Crystal & Space group & lab value & Theory & Remark & Bulk modulus [GPa] \\
\hline
InNi2BiSb2 & R3m & - & PET-OMat-S (machine-learned potential) & - & 71 \\
Co2PdSi6 & P-3m1 & - & PET-OMat-S (machine-learned potential) & - & 140 \\
AgCuAl6 & P4/mmm & - & PET-OMAD-S (machine-learned potential) & - & 88 \\
Pa & I4/mmm & bulk modulus = 118 GPa (Pa-I, body-centered tetragonal, 298 K, isothermal, Birch-Murnaghan fit, high-pressure X-ray diffraction) & r2SCAN+SOC & - & 100 \\
Pd2Au2In3Sn & Amm2 & - & MACE-MPA-0 (machine-learned potential) & - & 70 \\
In5Bi & R-3m & - & PET-OMat-S (machine-learned potential) & doubtful: it relaxed to a cell whose proportions differ from the given one's by over 8% & 31 \\
TaWCN & P3m1 & - & PET-OMAD-S (machine-learned potential) & - & 341 \\
LiSr3SbO6 & R-3c & - & r2SCAN+D3(BJ) & - & 102 \\